Calculated properties

When an In atom (bonded to 6 O; 3.89 Å from the defect) at an O vacancy holding two H (charge +2; as one H on metal and a hydroxyl; the missing O was bonded to 2 In and 1 Ga; nearest metals Ga at 1.9 Å, In at 2.1 Å, In at 2.2 Å, Ga at 3.2 Å and Ga at 3.2 Å) in In-Ga-Zn oxide (amorphous, 1:3:2 metal atomic ratio) is calculated with HSE06 on r2SCAN geometries (remark: such values missed their lab check, which had only other elements; a learned potential made the glass), the nuclear quadrupole interaction constant C_Q(¹¹⁵In) is -282 MHz.
We ran transition-state theory on r2SCAN+rVV10 on the reaction OH* + AcOH → OAc* + H2O (AcOH = acetic acid) on a-Ta2O5 with an OH site density of 4.7 sites/nm² (1.27 nm² cell, gas at 10 Pa) (remark: this method missed its lab check on sticking probabilities; an approximate top, which may be no true saddle; one patch of a glass that a learned potential made; the slab has a lower form; with estimated vibrations) and found that its kB T² d ln k/dT for the reaction from the adsorbed state at 250 °C is 0.32 eV, its log₁₀ of the Arrhenius prefactor for the surface reaction starting from the adsorbed state, in s⁻¹, at 250 °C is 12.4, its log10 of the first-order rate constant for reaction of the adsorbed species, in s⁻¹, at 250 °C is 9.3, its log10 of the reverse rate constant in s⁻¹ at 250 °C is 12.7 and its log10 γ (γ = reaction probability per collision) at 250 °C is 0.0.
We ran optB86b-vdW on the AbbA BcA stacking configuration of the parallel CdBr2-on-InSe bilayer (sites lettered from the bottom, anions in capitals, strained to a common lattice) (remark: not checked against measurements) and found that its VBM relative to the vacuum level above is -6.070 eV and its vacuum-aligned CBM (top-side vacuum reference) is -4.563 eV.
When gaseous PH2Et (name: ethylphosphine) is calculated with ωB97M-V//ωB97X-D3(BJ), the P(3p) character of the hole left by vertical ionisation is 70 %, the P(3s) character of the hole left by vertical ionisation is 12 %, the C(2p) character of the hole left by vertical ionisation is 10 %, the H(1s) character of the hole left by vertical ionisation is 6 % and the hole-orbital RMS radius (vertical ionisation) is 1.6 angstrom.
When 1-hexyne adsorbed on methylated amorphous SiO2 (a model of SiOCH), with 2.8 Si-CH3 and 1.4 OH per nm² (1.45 nm² cell) is calculated with r2SCAN+rVV10 (remark: not checked against measurements; one patch of a glass that a learned potential made; the slab may have a lower form), the non-dissociative adsorption energy (negative if bound) is -0.77 eV.
When the Cr–Fe pair (neutral atoms, isolated) (lowest electronic state found, relative to the separate atoms) is calculated with scalar-relativistic CCSD(T) (remark: not checked against measurements), the interaction potential at an internuclear distance of 0.6 Å is 537.1 eV, the interaction potential at an internuclear distance of 0.7 Å is 285.6 eV, the interaction potential at an internuclear distance of 0.8 Å is 160.9 eV, the interaction potential at an internuclear distance of 0.9 Å is 92.87 eV, the interaction potential at an internuclear distance of 1 Å is 53.14 eV and the interaction potential at an internuclear distance of 1.8 Å is 0.612 eV.
When the coherent twin boundary on (111) in AlN in F-43m (a rotation twin) is calculated with HSE06 on r2SCAN geometries (remark: not checked against measurements), the fault energy per unit area is -91.8 mJ/m².
When C14 Laves phase Re2Sc (r2SCAN structure) is calculated with LAK, the resistivity–mean free path product for transport along a, constant-λ approximation is 15.1 ×10⁻¹⁶ Ω m², the resistivity–mean free path product for transport along c, constant-λ approximation is 10.3 ×10⁻¹⁶ Ω m² and the constant-mean-free-path ρλ (harmonic mean over the three principal axes) is 13.1 ×10⁻¹⁶ Ω m².
When an O vacancy near the interface of amorphous Al2O3 on amorphous InGa3Zn2O8 (3.2 Å into the amorphous Al2O3 from interface 1, at a site bonded to 4 Al) is calculated with TASK (remark: one site in one model; one charge is only metastable; the same calculation in HSE06 missed its lab check), the E(+1/0) − EV, with EV of amorphous InGa3Zn2O8 is 3.46 eV.
We ran one-shot HSE06 on r2SCAN+rVV10 orbitals and geometries on a freestanding (001)-oriented HfO2 thin film 6 cation layers thick, cut from the ferroelectric orthorhombic Pca2_1 phase (polar axis c, 1×2 cell, with 2 × (OH⁻ added on the positive face and H⁺ added on the negative face), doped with 1 Al for Hf and 1 F for O per 52 Å² cell, dopants in the outermost cation layer at the polarization's negative face) (remark: not checked against measurements; sensitive to the arrangement of H; the k-mesh can miss a band edge) and found that its ionisation energy EI on the P+ side is 7.44 eV, its IE of the P⁻ face is 7.43 eV, its χ (P⁺ surface) is 1.98 eV, its E_vac − E_CBM at the negative polar face is 1.97 eV and its theoretical energy gap (counting any surface states) is 5.46 eV.
We ran r2SCAN+rVV10 on a lone HF molecule on substrate-free graphene with a C6 ring vacancy whose 6 perimeter carbon sites are occupied by oxygen (at the transition state for passing through) and found that its centre-of-mass height above the mid-plane of the sheet is 0.02 angstrom, its in-plane distance from the molecule's centre of mass to the defect centre is 0.08 angstrom, its acute angle between the line from the molecule's F to its H and the sheet's normal is 90 degrees, its sum of the net atomic Bader charges in the molecule is -0.02 e, its nearest H–O distance (H in the molecule, O in the sheet) is 1.85 angstrom and its F-H bond length in the molecule is 0.938 Å.
When polar o-ZrO2 with 3.12% of the cations replaced by Mg and 1.56% of the O sites left vacant as compensation (clamped to the polar phase's (001) plane at +2% biaxial strain, in its own lowest orientation, one quasi-random Zr31MgO63 cell) is calculated with r2SCAN+rVV10, the effective coordination number around Mg is 5.1, the mean Mg bond length is 2.096 angstrom, the effective coordination number around Zr is 6.5, the mean Zr bond length is 2.149 angstrom, the effective coordination number around O is 3.3 and the mean O bond length is 2.148 angstrom.
When the gas-phase dissociation SiMeF2 → SiF2 + CH3 is calculated with B2GP-PLYP-D3(BJ)//ωB97X-D3(BJ) (remark: not checked against measurements), the BDE(0 K) is 1.79 eV.
When a Zn atom (bonded to 5 O; 3.45 Å from the defect) at an O vacancy (charge +2; the missing O was bonded to 2 In and 2 Zn; nearest metals Zn at 2.0 Å, Zn at 2.4 Å, In at 2.4 Å, In at 2.7 Å and Zn at 3.0 Å) in amorphous In-Ga-Zn oxide (In:Ga:Zn = 5:1:6) is calculated with r²SCAN (remark: such values missed their lab check; a learned potential made the glass), the ⁶⁷Zn quadrupolar coupling constant C_Q is -18.4 MHz and the asymmetry parameter η of the electric field gradient tensor is 0.35.
We ran r2SCAN-D4//ωB97X-D3(BJ) on the gas-phase dissociative electron attachment e⁻ + GaH2(NMe2) → GaH(NMe2)⁻ + H (remark: not checked against measurements) and found that its thermochemical threshold Eth(0 K) is 2.12 eV.
When lithium incorporated on the germanium sublattice in zinc blende GeSi is calculated with HSE (remark: not converged with the cell's size; may be too deep; a charge may not be stable), the transition level ε(0/-) measured from the VBM is 0.20 eV and the transition level ε(0/-) measured down from the CBM is 0.89 eV.